Computed values

The Tc_Zr defect in monoclinic ZrO2 (#14) (q = -3, S = 1, approximate C1 symmetry) was studied in PBEsol on HSE06 geometries (remark: this charge is never the stable one; the ground state is unsure), where its net spin on all the O atoms equals 0.37 electrons, its net spin on all the Tc atoms equals 1.67 electrons and its net spin on all the Zr atoms equals -0.04 electrons.